DFT results

formula  space group  theory  lattice constant a [angstrom]  lattice parameter b [angstrom]  unit cell dimension c [angstrom]
strontium iridium indium oxide Sr2IrInO6  C2/m  r²SCAN  9.819  5.651  5.778